{"compound": "Sc3Pd2Ni", "space_group": "P4/mmm", "system": "uniaxial strain ∥ [110]: -1%", "method": "DFT-r2SCAN", "cell parameter a [angstrom]": 3.209, "unit-cell parameter c [angstrom]": 9.933, "density ρ [g/cc]": 6.596, "avg. NN distance rNN [angstrom]": 2.775, "minimum distance from Sc to its nearest neighbors [angstrom]": 2.732, "first-shell Sc bond distance (max.) [angstrom]": 3.424}
{"compound": "In4AlP4As", "space_group": "Imm2", "system": "+3% biaxial strain in the (010) plane", "method": "DFT-HSE06", "cell parameter a [angstrom]": 4.256, "lattice constant b [angstrom]": 4.070, "unit-cell parameter c [angstrom]": 30.18, "density ρ [g/cc]": 4.351, "avg. NN distance rNN [angstrom]": 2.545, "minimum distance from Al to its nearest neighbors [angstrom]": 2.480}
{"compound": "CsRb2KH4", "space_group": "P4/mmm", "system": "-4.5% biaxial strain in the (001) plane", "method": "DFT-HSE06", "cell parameter a [angstrom]": 5.799, "unit-cell parameter c [angstrom]": 6.171, "density ρ [g/cc]": 2.776, "avg. NN distance rNN [angstrom]": 2.899, "minimum distance from H to its nearest neighbors [angstrom]": 2.899, "first-shell H bond distance (max.) [angstrom]": 3.086}
{"compound": "PtAl4Si", "space_group": "P4/mmm", "method": "DFT-r2SCAN", "cell parameter a [angstrom]": 4.243, "unit-cell parameter c [angstrom]": 5.791, "density ρ [g/cc]": 5.272, "avg. NN distance rNN [angstrom]": 2.545}
{"compound": "V2W", "space_group": "C2/m", "method": "DFT-PBEsol", "cell parameter a [angstrom]": 4.368, "lattice constant b [angstrom]": 3.044, "unit-cell parameter c [angstrom]": 6.643, "density ρ [g/cc]": 11.37, "avg. NN distance rNN [angstrom]": 2.541, "average bond length from W to its 14 closest atoms [angstrom]": 2.824}
{"compound": "BaSrAg2S2Se", "space_group": "Cm", "system": "under an applied pressure of 1 GPa", "method": "DFT-r2SCAN", "cell parameter a [angstrom]": 14.65, "lattice constant b [angstrom]": 4.379, "unit-cell parameter c [angstrom]": 6.070, "density ρ [g/cc]": 5.242, "avg. NN distance rNN [angstrom]": 2.687, "minimum distance from Se to its nearest neighbors [angstrom]": 2.677}
{"compound": "Nb3MoS8", "space_group": "R3m", "system": "biaxially strained by +1.5% in the (0001) plane", "method": "rVV10", "cell parameter a [angstrom]": 6.781, "unit-cell parameter c [angstrom]": 18.07, "density ρ [g/cc]": 4.370, "avg. NN distance rNN [angstrom]": 2.481, "minimum distance from Nb to its nearest neighbors [angstrom]": 2.492, "first-shell Nb bond distance (max.) [angstrom]": 2.515}
{"compound": "Mg2NiSi", "space_group": "P63/mmc", "method": "DFT-r2SCAN", "cell parameter a [angstrom]": 4.092, "unit-cell parameter c [angstrom]": 8.608, "density ρ [g/cc]": 3.603, "avg. NN distance rNN [angstrom]": 2.552}
{"compound": "CrAu5", "space_group": "Pmmm", "method": "DFT-r2SCAN", "cell parameter a [angstrom]": 4.036, "lattice constant b [angstrom]": 4.155, "unit-cell parameter c [angstrom]": 12.30, "density ρ [g/cc]": 16.69, "avg. NN distance rNN [angstrom]": 2.850}
{"compound": "InBrCl2", "space_group": "P1", "method": "HSE06+D3", "cell parameter a [angstrom]": 6.539, "lattice constant b [angstrom]": 6.661, "unit-cell parameter c [angstrom]": 6.549, "density ρ [g/cc]": 3.751, "avg. NN distance rNN [angstrom]": 2.566}
{"compound": "TaNbAs4", "space_group": "Cm", "system": "-1.5% uniaxial strain along [001]", "method": "DFT-r2SCAN", "cell parameter a [angstrom]": 9.360, "lattice constant b [angstrom]": 3.429, "unit-cell parameter c [angstrom]": 7.701, "density ρ [g/cc]": 8.830, "avg. NN distance rNN [angstrom]": 2.601, "minimum distance from Ta to its nearest neighbors [angstrom]": 2.649}
{"compound": "SiGe", "space_group": "Pmma", "system": "biaxially strained by +3% in the (010) plane", "method": "DFT-r2SCAN", "cell parameter a [angstrom]": 4.039, "lattice constant b [angstrom]": 3.882, "unit-cell parameter c [angstrom]": 5.710, "density ρ [g/cc]": 3.736, "avg. NN distance rNN [angstrom]": 2.422, "minimum distance from Si to its nearest neighbors [angstrom]": 2.422}
{"compound": "ZnB2O4", "space_group": "C2/c", "method": "DFT-HSE06", "remark": "doubtful: two programs disagree under PBEsol", "cell parameter a [angstrom]": 9.249}
{"compound": "WMoO4", "space_group": "Cmmm", "system": "uniaxial strain ∥ [001]: -2.25%", "method": "DFT-r2SCAN", "cell parameter a [angstrom]": 7.005, "lattice constant b [angstrom]": 7.034, "unit-cell parameter c [angstrom]": 2.634, "density ρ [g/cc]": 8.796, "avg. NN distance rNN [angstrom]": 1.963, "minimum distance from O to its nearest neighbors [angstrom]": 1.943}
{"compound": "AgSnGaF6", "space_group": "P312", "system": "at 15 GPa", "method": "DFT-r2SCAN", "cell parameter a [angstrom]": 5.682, "unit-cell parameter c [angstrom]": 4.007, "density ρ [g/cc]": 6.081, "avg. NN distance rNN [angstrom]": 1.964, "minimum distance from Sn to its nearest neighbors [angstrom]": 2.293, "first-shell Sn bond distance (max.) [angstrom]": 2.293}
{"compound": "Zr2RuZn", "space_group": "P4/mmm", "method": "DFT-r2SCAN", "cell parameter a [angstrom]": 3.274, "unit-cell parameter c [angstrom]": 6.666, "density ρ [g/cc]": 8.111, "avg. NN distance rNN [angstrom]": 2.840}
{"compound": "In4Al4NAs7", "space_group": "R3m", "method": "DFT-r2SCAN", "cell parameter a [angstrom]": 4.072, "unit-cell parameter c [angstrom]": 79.69, "density ρ [g/cc]": 4.814, "avg. NN distance rNN [angstrom]": 2.409, "minimum distance from As to its nearest neighbors [angstrom]": 2.436, "first-shell As bond distance (max.) [angstrom]": 2.646}
{"compound": "A15 V3Ir", "space_group": "Pm-3n", "measured": "a = 4.79 Å (A15)", "method": "DFT-r2SCAN", "cell parameter a [angstrom]": 4.756, "density ρ [g/cc]": 10.65, "avg. NN distance rNN [angstrom]": 2.448, "minimum distance from V to its nearest neighbors [angstrom]": 2.378, "first-shell V bond distance (max.) [angstrom]": 2.912}
{"compound": "B5Bi2As2Sb", "space_group": "R3m", "system": "+2% biaxial strain in the (0001) plane", "method": "DFT-r2SCAN", "cell parameter a [angstrom]": 3.726, "unit-cell parameter c [angstrom]": 44.65, "density ρ [g/cc]": 6.902, "avg. NN distance rNN [angstrom]": 2.186, "minimum distance from Sb to its nearest neighbors [angstrom]": 2.251, "first-shell Sb bond distance (max.) [angstrom]": 2.281}
{"compound": "GeBi4STe6", "space_group": "P-3m1", "method": "r2SCAN+rVV10", "cell parameter a [angstrom]": 4.302, "unit-cell parameter c [angstrom]": 24.07, "density ρ [g/cc]": 7.344, "avg. NN distance rNN [angstrom]": 3.021}
{"compound": "Zr3As4", "space_group": "I-43d", "method": "DFT-r2SCAN", "cell parameter a [angstrom]": 8.166, "density ρ [g/cc]": 6.994, "avg. NN distance rNN [angstrom]": 2.788}
{"compound": "K2ScBiTe4", "space_group": "P2/m", "method": "DFT-r2SCAN", "cell parameter a [angstrom]": 7.748, "lattice constant b [angstrom]": 4.432, "unit-cell parameter c [angstrom]": 8.542, "density ρ [g/cc]": 4.994, "avg. NN distance rNN [angstrom]": 3.141, "lattice parameter β (conventional cell) [°]": 107.2}
{"compound": "Ni4ZnAl3", "space_group": "P4/mmm", "method": "DFT-r2SCAN", "cell parameter a [angstrom]": 2.860, "unit-cell parameter c [angstrom]": 11.44, "density ρ [g/cc]": 6.764, "avg. NN distance rNN [angstrom]": 2.468}
{"compound": "BaSrTe2", "space_group": "P4/mmm", "method": "DFT-r2SCAN", "cell parameter a [angstrom]": 4.880, "unit-cell parameter c [angstrom]": 6.900, "density ρ [g/cc]": 4.851, "avg. NN distance rNN [angstrom]": 3.450, "minimum distance from Sr to its nearest neighbors [angstrom]": 3.450, "first-shell Sr bond distance (max.) [angstrom]": 3.451}
{"compound": "Ge2SiC", "space_group": "Pmm2", "system": "biaxially strained by +1.5% in the (001) plane", "method": "DFT-r2SCAN", "remark": "doubtful: the k-mesh, or the interpolation on it, may be too coarse", "cell parameter a [angstrom]": 3.246, "lattice constant b [angstrom]": 3.823, "unit-cell parameter c [angstrom]": 5.236, "density ρ [g/cc]": 4.737, "avg. NN distance rNN [angstrom]": 2.082, "minimum distance from Si to its nearest neighbors [angstrom]": 1.913}
{"compound": "CsCaAt3", "space_group": "P63/mmc", "method": "DFT-r2SCAN", "cell parameter a [angstrom]": 8.716, "unit-cell parameter c [angstrom]": 7.704, "density ρ [g/cc]": 5.260, "avg. NN distance rNN [angstrom]": 3.446}
{"compound": "RbGaBr6", "space_group": "P1", "method": "DFT-r2SCAN", "cell parameter a [angstrom]": 6.415, "lattice constant b [angstrom]": 6.831, "unit-cell parameter c [angstrom]": 7.447, "density ρ [g/cc]": 3.345, "avg. NN distance rNN [angstrom]": 2.510}
{"compound": "Ba2CuO2F", "space_group": "R-3m", "method": "DFT-r2SCAN", "cell parameter a [angstrom]": 4.224, "unit-cell parameter c [angstrom]": 25.07, "density ρ [g/cc]": 5.006, "avg. NN distance rNN [angstrom]": 2.235, "minimum distance from Cu to its nearest neighbors [angstrom]": 1.790, "first-shell Cu bond distance (max.) [angstrom]": 1.790}
{"compound": "LiAgAl2S4", "space_group": "I-42m", "method": "DFT-r2SCAN", "cell parameter a [angstrom]": 5.257, "unit-cell parameter c [angstrom]": 11.78, "density ρ [g/cc]": 3.029, "avg. NN distance rNN [angstrom]": 2.325, "average bond length from Al to its 4 closest atoms [angstrom]": 2.274}
{"compound": "HfSn2SiO8", "space_group": "Cmm2", "method": "DFT-r2SCAN", "cell parameter a [angstrom]": 6.544, "lattice constant b [angstrom]": 6.564, "unit-cell parameter c [angstrom]": 6.165, "density ρ [g/cc]": 7.173, "avg. NN distance rNN [angstrom]": 1.906}
{"compound": "15R-silicon carbide", "system": "under an applied pressure of 5 GPa", "measured": "SiC (15R, R3m) at ambient pressure: a = 3.08, c = 37.801 Å, density 3.21 g/cm³", "method": "DFT-r2SCAN", "cell parameter a [angstrom]": 3.057, "unit-cell parameter c [angstrom]": 37.51, "density ρ [g/cc]": 3.291, "avg. NN distance rNN [angstrom]": 1.872, "minimum distance from Si to its nearest neighbors [angstrom]": 1.870, "first-shell Si bond distance (max.) [angstrom]": 1.881}
{"compound": "Ca3PbF8", "space_group": "Pm-3m", "method": "DFT-r2SCAN", "cell parameter a [angstrom]": 5.569, "density ρ [g/cc]": 4.610, "avg. NN distance rNN [angstrom]": 2.393, "minimum distance from F to its nearest neighbors [angstrom]": 2.384, "first-shell F bond distance (max.) [angstrom]": 2.885}